Calculated properties

Q: What does PW6B95-D3(BJ)//ωB97X-D3(BJ) give for gaseous RhCl2 (remark: the doublet is spin-contaminated, so the true gap may be twice this)?
A: The energy of the doublet relative to the quartet is 37.3 kJ/mol.

Task: estimate the r2SCAN-D4//ωB97X-D3(BJ) result for gaseous Pd(OH) (name: hydroxopalladium) (remark: not checked against measurements).
Answer: vertical ionization energy 8.83 eV, adiabatic IP 8.75 eV, electron affinity (vertical) 1.40 eV, adiabatic electron affinity EA_ad 1.43 eV and anion vertical detachment energy 1.47 eV

Q: What does GGA-PBEsol give for a (021) twinning interface in monoclinic ZrO₂ (remark: not checked against measurements; a lower structure may exist; may depend on the cell's size)?
A: The work of separation is 2.10 J m-2.

Task: estimate the HISS result for threefold-coordinated Ge atom bonded to two Ge and one O, close to the Al₂O₃/Ge(001) interface (0.3 Å into the Ge from interface 2, the lower (001) face of Ge against Al2O3, total charge +1, reaction: Ge-H + H on an anion → bare Ge + H2) (remark: one path at one site in one model; not checked against measurements).
Answer: activation barrier in the forward direction 1.54 eV

Q: What does transition-state theory on rev-vdW-DF2//r2SCAN+rVV10 give for tricarbonyl(1,3-cyclohexadiene)ruthenium adsorbed on a full inhibitor layer of 3-hexyne (bound by hexyne → C6H9* + ½ H2; 3.2 per nm²), less one molecule per cell, on clean (0001) surface of ruthenium (supercell area 1.57 nm², p_gas = 10 Pa) (remark: not checked against measurements; it binds more strongly between the inhibitors; with estimated vibrations)?
A: The log10(θ) at adsorption-desorption equilibrium for the intact molecule, 250 °C, reactions ignored is -10.3.

Q: What does ωB97M-V/C-PCM//B3LYP-D4 give for the aqueous cleavage of the Si-Si bond of Si(SiH3)(PH2)(OH)-SiH3 (a cluster model of silicon with phosphorus) by OH⁻ (3 further explicit waters, etchant at 1 mol/L, associative path) (remark: this method missed its lab check)?
A: The Gibbs free energy of the reactant complex relative to the separated reactants at 25 °C is -20.9 kJ mol⁻¹, the Gibbs free energy change at 25 °C from the separated reactants to transition state 1 (Si-O bond-forming step) is 33.5 kJ mol⁻¹, the free energy of intermediate 1 (adduct) at 25 °C with respect to the separated reactants is -3.8 kJ mol⁻¹, the G_rel of the second TS (Si–Si bond rupture, 25 °C, zero at the isolated reactants) is 9.1 kJ mol⁻¹, the G_rel of intermediate 2 after bond scission and attachment of a new group to the center (25 °C, reference: separated reactants) is -14.0 kJ mol⁻¹ and the G(TS3, H transfer) − G(isolated reactants) at 25 °C is -8.3 kJ mol⁻¹.

Task: estimate the PBEsol ΔSCF on r2SCAN+rVV10 geometries result for a C atom (in C10H10Hf; bonded to H and 2 C, and to 2 W of the surface; one of 2 alike) of reacted HfCp2Me2 (split into C10H10Hf (on W) and 2 × CH3 (on W)) on pristine tungsten (110) substrate (adsorbed at an areal density of 0.88/nm²) (remark: not checked against measurements; other products may be lower).
Answer: core-level C 1s binding-energy shift (relative to C bonded to H, 2 C and Hf in gaseous HfCp2Me2, after adding the adsorbate-free surface's work function) -0.55 eV

Q: What does r2SCAN+rVV10 give for the etch step (*O)3Si(CH3) + HCl(g) → (*O)2SiCl(CH3) + *OH (HCl breaking the Si-O back bond) on amorphous SiO₂ slab with 4.1 Si-bound CH₃ groups per nm² of surface (Si center with bond distances of 1.61, 1.64 and 1.66 Å to O and 1.84 Å to C before reaction, 1.66 Å bond cleaved, 1.45 nm² simulation cell) (remark: may include the release of crowding strain; one patch of a glass that a learned potential made; one site of one small amorphous model)?
A: The length of the newly formed Si–Cl bond in the product is 2.05 Å and the length of the newly formed O–H bond in the product is 0.97 Å.

Task: estimate the r2SCAN ΔSCF on r2SCAN+rVV10 geometries result for a C atom (bonded to H and 2 C, and to Si of the surface) of intact adsorbed CoCp(CO)2 on pristine p(2×2)-reconstructed Si(100) with buckled dimers (adsorbed at an areal density of 0.85/nm²) (remark: not checked against measurements; partly dissociated, with a bond stretched by over 18%).
Answer: core-level C 1s binding-energy shift (relative to C bonded to H, 2 C and Co in gaseous CoCp(CO)2) -1.48 eV, initial-state part of the C 1s shift (relative to C bonded to H, 2 C and Co in gaseous CoCp(CO)2) 0.31 eV and final-state (screening) part of the C 1s shift (relative to C bonded to H, 2 C and Co in gaseous CoCp(CO)2) -1.79 eV

Task: estimate the HSE06 + Boltzmann transport with a constant mean free path result for PdHfSi [Pnma, No. 62] (structure optimized with r2SCAN, axes chosen so that c > a > b) (remark: the same calculation in r2SCAN missed its lab check; its Fermi surface is small, so slight doping could change this greatly; the mean Hall coefficient's sign depends on the scattering that is assumed).
Answer: ordinary Hall effect (OHE) coefficient in a weak a-axis magnetic field at 295 K (negative for electrons) -12.4 ×10⁻¹⁰ m³/C, low-field ordinary Hall constant at 295 K for a field applied along the b direction (positive if hole-like) 101 ×10⁻¹⁰ m³/C, low-field ordinary Hall coeff. (295 K, B ∥ c, n-type negative) 62.2 ×10⁻¹⁰ m³/C and ordinary R_H at 295 K (low-field limit, directional average, negative if electron-like) 50.1 ×10⁻¹⁰ m³/C

Task: estimate the r2SCAN+rVV10 result for P21/c-phase Hf₀.₅Zr₀.₅O₂ with 6.25% of cation sites Y, 3.12% of cation sites Ti and 1.56% of O sites vacant to compensate charge (relaxed lattice parameters and positions (zero stress), one Zr₁₅Hf₁₄Y₂TiO₆₃ SQS, no configurational averaging) (remark: not checked against measurements).
Answer: relative energy (polar Pca2_1 phase = 0) -34.3 meV per formula unit

Q: What does HSE06 on r2SCAN+rVV10 geometries give for Lu-substituted AlN in the rocksalt structure (Lu cation-site fraction 50%) (relaxed lattice parameters and positions (zero stress), one Al₂₄Lu₂₄N₄₈ SQS, no configurational averaging) (remark: not checked against measurements)?
A: The ΔE_v relative to wurtzite (anion alignment) is 1.00 eV and the conduction band edge position relative to the wurtzite conduction band edge, aligned at the anions is -0.76 eV.

Task: estimate the GGA-PBEsol result for an O vacancy in a stack of amorphous Ta2O5 between TiN(001) electrodes with 5.2 more O per nm² (1.9 Å from the electrode's outer plane at interface 2, at a site bonded to 1 Ta + 1 Ti, 8.6×10¹³ per cm²) (remark: one site in one model; only metastable here).
Answer: defect-to-electrode electron transfer (Bader charge analysis) 0.73

Task: estimate the PBEsol on HSE06 geometries result for a vacancy–Cl defect pair (V_C–Cl_C) in 4H-carborundum (4H polytype, charge +2, spin 1/2, on the quasi-cubic site of C and the quasi-cubic site of C, about C1 symmetry, nucleus: Cl with 3 Si at 2.23 to 2.29 Å, part of the defect, 3.59 Å from the atom with the most spin) (remark: the isotropic part lacks core polarization; in a test radical the isotropic part was over 25% off the all-electron value).
Answer: a_iso(³⁵Cl) -4.30 MHz and anisotropic HFCC b for ³⁵Cl (A∥ = a_iso + 2b) -0.32 MHz

Q: What does CCSD(T)//ωB97X-D3(BJ) give for the gas-phase dissociative electron attachment e⁻ + TMDSO → (CH3)2SiHOSiH(CH2)CH3⁻ + H (parent molecule: 1,1,3,3-tetramethyldisiloxane) (remark: not checked against measurements)?
A: The 0 K thermochemical limit for the reaction is 2.93 eV.

Task: estimate the r2SCAN+rVV10 result for single In atom on Se-deficient freestanding monolayer 1T-PtSe₂, with a closest pair of Se atoms removed from the top and bottom surfaces (at the global energy minimum).
Answer: perpendicular distance from the mid-plane of the sheet 1.30 Å, Bader charge on the In atom 0.83 e, atomic moment of indium by Hirshfeld analysis 0.10 Bohr magnetons, spin moment of the whole cell (N↑ − N↓) 1 Bohr magnetons and shortest In–Pt distance d_min 2.56 Å

Task: estimate the ωB97X-D3(BJ) result for gaseous ZrI2 (name: zirconium diiodide).
Answer: Hirshfeld atomic charge of Zr 0.37 e, Hirshfeld net atomic charge on each iodine -0.18 e, Hirshfeld spin on Zr 1.93 and Hirshfeld spin population ρ_spin of each I 0.04

Q: What does ωB97X-D3(BJ) give for gaseous MoCpBr (name: bromo(cyclopentadienyl)molybdenum)?
A: The vibrational zero-point energy is 2.301 eV.

Task: estimate the a collision-limit estimate on PBE0-D3(BJ) result for the gas-phase reaction LaCp2Ph → LaCp2 + Ph (remark: not checked against measurements).
Answer: upper-bound log10 k(p→∞) at 200 °C, with k in s⁻¹ -16.2, upper-bound log10 k(p→∞) at 300 °C, with k in s⁻¹ -10.1 and upper-bound log10 k(p→∞) at 400 °C, with k in s⁻¹ -5.9

Q: What does r²SCAN give for CrTa₂B₂ [P4/mbm, No. 127] (structure optimized with r2SCAN)?
A: The G/A (ballistic) across (001) is 0.301 ×10¹⁵ S/m², the G/A (ballistic) across (100) is 0.216 ×10¹⁵ S/m², the G/A (ballistic) across (110) is 0.225 ×10¹⁵ S/m², the G/A (ballistic) across (101) is 0.294 ×10¹⁵ S/m² and the G/A (ballistic) across (111) is 0.289 ×10¹⁵ S/m².

Q: What does r²SCAN give for Li on Zn's site next to W on In's site in InGaZnO4 [P2/m] (Ga and Zn ordered in rows, charge +2, on the In site with 6 O at 2.15 to 2.21 Å) (remark: such values missed their lab check, which had only other elements)?
A: The initial-state shift in In 3d core-electron binding energy (ΔCEBE) from its perfect-crystal value, for a single atom 3.1 Å from the defect center is 1.05 eV, the initial-state shift in Zn 2p core-electron binding energy (ΔCEBE) from its perfect-crystal value, for a single atom 3.7 Å from the defect center is 0.43 eV, the initial-state shift in In 3d core-electron binding energy (ΔCEBE) from its perfect-crystal value, for a single atom 3.8 Å from the defect center is 0.86 eV, the initial-state shift in Zn 2p core-electron binding energy (ΔCEBE) from its perfect-crystal value, for a single atom 4.1 Å from the defect center is 0.33 eV, the initial-state shift in Ga 2p core-electron binding energy (ΔCEBE) from its perfect-crystal value, for a single atom 4.6 Å from the defect center is 0.19 eV and the initial-state shift in Ga 2p core-electron binding energy (ΔCEBE) from its perfect-crystal value, for a single atom 4.9 Å from the defect center is 0.50 eV.

Q: What does binary-encounter-Bethe (BEB) theory on Hartree-Fock orbitals with an ωB97M-V threshold give for gaseous MeC≡CMe (name: 2-butyne) (remark: not checked against measurements)?
A: The 70 eV total electron ionisation (EI) cross-section is 9.77 Å², the 100 eV total electron ionisation (EI) cross-section is 9.46 Å², the 200 eV total electron ionisation (EI) cross-section is 7.44 Å², the 500 eV total electron ionisation (EI) cross-section is 4.33 Å² and the 1000 eV total electron ionisation (EI) cross-section is 2.61 Å².

Q: What does r2SCAN ΔSCF on r2SCAN+rVV10 geometries give for a surface Ti atom (bonded to 3 O, and to 2 F of the adsorbate; 1.0 Å above the adsorbate-free surface's top heavy atom) beside reacted SF6 (split into F4S (with no bond to the surface) and 2 × F (on Ti)) on TiN(111) covered by 2/3 ML O + 1/3 ML OH, both on the N sites that continue the bulk lattice (adsorbed at an areal density of 1.08/nm²) (remark: its lab check passed, but had no case like this; an idealized termination; its calibration, in a metal, may not carry over; other products may be lower)?
A: The Ti 2p3/2 XPS peak position on a Fermi-referenced binding-energy scale calibrated with one measured line is 456.49 eV.

Task: estimate the PBEsol + Boltzmann transport with a constant mean free path result for Pt₂Ta [Cmcm, No. 63] (r2SCAN-relaxed structure, c < b < a) (remark: the same calculation in r2SCAN missed its lab check).
Answer: apparent charge-carrier density from the modulus of the mean Hall constant at 295 K 5.08 ×10²² cm⁻³ and ratio of Hall mobility to mean free path (in nm) at 295 K 0.784 cm² V⁻¹ s⁻¹

Q: What does r²SCAN give for an O atom (bonded to 3 In; 2.77 Å from the defect) at an O vacancy holding one H (charge -1; as H on metal; the missing O was bonded to 3 In; nearest metals In at 2.1 Å, In at 2.2 Å, In at 2.4 Å, Ga at 2.9 Å and In at 3.5 Å) in a-In–Ga–Zn–O with cation ratio In:Ga:Zn = 10:1:1 (remark: not checked against measurements; a learned potential made the glass; it may ionize in a larger cell; metals trap two of the electrons, and in HSE06 such forms are almost never as stable as charge +1; includes a lasting rearrangement of the glass; without the cell's charged background, about 0.2 eV higher per unit of positive charge; with the core hole its sign may differ)?
A: The O 1s XPS binding energy shift (initial-state approximation) referenced to the mean of all O sites in the defect-free film is -0.38 eV and the O 1s BE shift (initial state only, same atom, defective minus pristine) is -0.08 eV.

Task: estimate the r2SCAN+rVV10 result for the 180° domain wall on (10-10) in wurtzite Ga0.750Sc0.250N (the zigzag inversion boundary IDB*, one random arrangement of 216 sites).
Answer: cell length a (monodomain) 3.267 Å and c (single domain) 5.195 Å

Q: What does ωB97M-V without VV10//ωB97X-D3(BJ) give for gaseous CrOCl2 (name: dichlorooxochromium)?
A: The net dipole moment is 0.57 D.

Task: estimate the harmonic transition-state theory on r2SCAN+rVV10//rev-vdW-DF2 result for the reaction SiI* → I* + Si* on Mo(110) precovered with 16.9 Si per nm² (1.12 nm² cell) (remark: the same calculation in rev-vdW-DF2 missed its lab check on clean surfaces' barriers; the barrier may be too high, as the path starts above the reactants' lowest state; the saddle has no imaginary mode on a rigid slab).
Answer: log10 of the reverse rate coefficient in s⁻¹ per surface site at 300 °C, for unit coverages of the reacting species 10.1

Task: estimate the ωB97M-V//ωB97X-D3(BJ) result for the ionizing collision of an electron with a free MoI₄ molecule producing MoI₃ + I⁺ + 2e (remark: not checked against measurements; includes a large, rough spin-orbit shift).
Answer: 0 K thermochemical limit for the reaction 12.34 eV

Q: What does r2SCAN+rVV10//rev-vdW-DF2 give for CH₂CH surface species on a CoSi₂(111) slab with silicon termination (remark: the same calculation in rev-vdW-DF2 missed its lab check)?
A: The reaction energy of formation from gaseous CH₄ and gaseous H₂ is 1.74 eV.

Task: estimate the r²SCAN result for Hf-site Sr (Sr_Hf) in ordered Hf₀.₅Zr₀.₅O₂ [Pc, No. 7] (ferroelectric orthorhombic phase with alternating (001) planes of Hf and Zr, q = -2) (remark: such values missed their lab check).
Answer: initial-state O 1s BE shift vs. pristine bulk (one atom at 2.3 Å from the defect center, lower-valued of 2 distinct environments there) -0.83 eV, O 1s BE(defective) − BE(pristine), initial state only, single atom, higher-valued of 2 kinds of site at 2.3 Å from the defect centre -0.70 eV, initial-state O 1s BE shift vs. pristine bulk (one atom at 2.4 Å from the defect center, lower-valued of 2 distinct environments there) -0.70 eV, O 1s BE(defective) − BE(pristine), initial state only, single atom, higher-valued of 2 kinds of site at 2.4 Å from the defect centre -0.64 eV, O 1s BE shift vs. the defect-free crystal in the initial-state approximation (single atom 2.5 Å from the defect centre, 3rd highest in value of 3 environments at this distance) -0.75 eV and initial-state ΔE_B(O 1s) w.r.t. perfect crystal (one atom at r = 2.5 Å from defect center, 2nd highest value of 3 site types at this r) -0.66 eV

Task: estimate the HSE06-D3(BJ)//r2SCAN+rVV10 result for the reaction NH2* + aniline → NHPh* + NH3 on AlN(0001), with NH2 on three in four of the top Al atoms and NH3 on the rest (1.00 nm² cell) (remark: not checked against measurements; other bonds change too; the polar slab has an unscreened field).
Answer: ΔE, separated reactants → separated products 0.28 eV and ΔE_des (gaseous product) 0.32 eV